Calculated properties

amorphous In-Ga-Zn oxide (In:Ga:Zn = 1:4:1), O atom (bonded to 3 Ga; 2.36 Å from the defect) at an O vacancy holding two H (charge +2; as one H on metal and a hydroxyl; the missing O was bonded to 3 Ga and 1 Zn; nearest metals Ga at 1.8 Å, Ga at 2.0 Å, Ga at 2.4 Å, Zn at 2.7 Å and Ga at 3.5 Å) by LAK on r2SCAN geometries (remark: such values missed their lab check; a learned potential made the glass) -> ¹⁷O QCC (C_Q) 5.87 MHz
polar orthorhombic (Pca21) Hf0.5Zr0.5O2 with Sn on 6.25% of the cation sites, (111) film at +2% biaxial strain, one quasi-random Hf15Zr15Sn2O64 cell, single domain, axis 1 the long one and 3 along the polarization as counted from fluorite by r2SCAN+rVV10 (remark: not checked against measurements) -> elastic stiffness C11 247 GPa, elastic stiffness C22 369 GPa, elastic stiffness C33 364 GPa, elastic stiffness C23 106 GPa, elastic stiffness C13 50 GPa, elastic stiffness C12 83 GPa
4H-carborundum, F at the C position complexed with antisite Si on the C sublattice, 4H polytype, charge 0, spin 1/2, on the quasi-cubic site of C and the quasi-cubic site of C, about C1 symmetry, nucleus: Si with 3 C at 1.86 to 1.88 Å, with the most spin by HSE (remark: the isotropic part lacks core polarization) -> Fermi-contact hyperfine coupling a for silicon-29 -419 MHz, anisotropic part b of the silicon-29 hyperfine interaction (where A∥ = a + 2b) -55.8 MHz
three-coordinate Al bonded to three C atoms in place of a dangling-bond Si near the boundary between SiO2 and the ±(0001) faces of 4H-SiC, 0.8 Å into the 4H-SiC from its (0001) silicon-face interface with SiO2 (interface 1) by HSE (remark: one site in one model; a hybrid's energy for a metal is a doubtful reference; not checked against measurements) -> passivation reaction energy (negative if exothermic) exchanging atoms with fcc Al and Si (Fermi level at mid-gap of 4H-SiC) -0.87 eV
zirconium disilicide (ZrSi2) (#63), rearranged defect that replaces one Zr with B by RPBE (remark: not checked against measurements) -> relative formation energy of B (most stable site = 0) under extreme Zr-rich conditions, at which a native defect forms at no energy cost 4.31 eV, relative formation energy of B (most stable site = 0) under extreme Si-rich conditions, at which a native defect forms at no energy cost 0.00 eV, ΔE_f relative to the most stable B site (midpoint chemical potentials) 2.09 eV
amorphous In-Ga-Zn oxide (In:Ga:Zn = 2:3:1), O atom (bonded to 1 Ga and 2 Zn; 2.96 Å from the defect) at interstitial H (charge +1; as a hydroxyl; nearest metals Ga at 2.4 Å, Ga at 2.5 Å, Ga at 2.6 Å, In at 2.8 Å and Zn at 2.8 Å) by LAK on r2SCAN geometries (remark: such values missed their lab check; a learned potential made the glass) -> ¹⁷O QCC (C_Q) 3.82 MHz
substitutional chlorine on the inner sulfur sublattice of a free-standing TiS3 monolayer by dielectric-dependent range-separated hybrid r2SCAN -> highest thermodynamically stable charge state 1 e, minimum stable charge state 0.00 e
thermal MoBr4/SiH4 ALD of MoSi2 on tetragonal MoSi2(110) with Mo/Si termination, doses: 10 Pa for 2 s then 100 Pa for 10 s, with 5 s purges by a mean-field microkinetic model on RPBE//rev-vdW-DF2 (worse than guessing on published processes) (remark: this model missed its lab check; growth from the precursor alone may be false; self-limited growth) -> net number of Mo atoms deposited per unit area per cycle at 200 °C 0.63 atoms/nm², net number of Si atoms deposited per unit area per cycle at 200 °C 1.3 atoms/nm²
α-quartz silicon(IV) oxide, F at the O position complexed with Zr at the Si position, charge 0, spin 1/2, about C1 symmetry, nucleus: Zr with 3 O at 1.92 to 1.95 Å and 1 F at 2.24 Å, part of the defect and with the most spin by r2SCAN on HSE06 geometries (remark: not checked against measurements; this charge is never the stable one; the sign means little, as η is near 1) -> C_Q(⁹¹Zr) -41.0 MHz
H loss from SiH3CH3* to give SiH2CH3* and H* on the Si-terminated (111) facet of CoSi2 already carrying 5.4 Co adatoms per nm², periodic surface cell of 1.12 square nanometres by harmonic transition-state theory on rev-vdW-DF2 (remark: this method missed its lab check on clean surfaces' barriers; an adsorbed state may be short-lived; it may split as it lands; the saddle has no imaginary mode on a rigid slab) -> lg(k_fwd/s⁻¹) at 200 °C 12.7, lg(k_fwd/s⁻¹) at 300 °C 12.7, lg(k_fwd/s⁻¹) at 400 °C 12.7
monoclinic zirconium(IV) oxide (#14), Y at the Zr position complexed with an O vacancy, global-minimum configuration found for each charge state by HSE (remark: the supercell may bias an open shell's anisotropy; not checked against measurements) -> lowest eigenvalue of the elastic dipole tensor in charge state 0 (positive for lattice expansion) 3.4 eV, middle principal value of the elastic dipole tensor P_ij at q = 0 (positive = expands the crystal) 4.0 eV, maximum eigenvalue of the elastic dipole tensor P_ij for q = 0 (positive = expansive) 7.6 eV
gallium mononitride (GaN), Be at the Ga position complexed with the Be interstitial, charge +1, Cs symmetry, local vibrational mode: the 2nd highest of 10 by HSE06 at r2SCAN's lattice -> harmonic wavenumber 817 cm-1
adsorbate-free Ge(100) with buckled Ge-Ge dimers in a p(2×2) arrangement, O atom (bonded to O, and to Ge of the surface; one of 2 alike) of intact adsorbed O2, 0.78 nm⁻² coverage by r2SCAN ΔSCF on r2SCAN+rVV10 geometries (remark: not checked against measurements; at best metastable, as a reacted form is lower) -> O 1s initial-state shift vs. O bound to 2 H in H2O(g) 0.86 eV
bare Ta(110) substrate, ordered monolayer of the thiol C6H5F9S (R-SH → RS* + ½ H2, R = 1H,1H,2H,2H-perfluorohexyl), molecular coverage 3.26 nm⁻², 1 per periodic cell by rev-vdW-DF2 (remark: not checked against measurements) -> reaction energy per molecule relative to the uncoated surface and gas-phase molecules (negative = favorable) -3.36 eV, SAM formation energy per area vs the unfunctionalized surface and gas-phase precursor (favorable when negative) -10.9 eV/nm², bare-substrate work function 5.00 eV
corundum (aluminum(III) oxide), Ga at the Al position complexed with the H interstitial, charge 0, spin 1/2, about C3 symmetry, nucleus: Al with 6 O at 1.89 to 1.96 Å and 1 H at 1.96 Å, 1.96 Å from the atom with the most spin by DD-PBE0 on HSE06 geometries (remark: this charge is never the stable one) -> ²⁷Al C_Q 0.71 MHz, spin density integrated over the atom's Voronoi cell 0.000 electrons
reaction Al(acac)* → Al* + acac* on Al-terminated NiAl(100), acac: acetylacetonate by rev-vdW-DF2 (remark: this method missed its lab check; DFT didn't follow the whole path) -> forward activation barrier from the adsorbed reactant 0.39 eV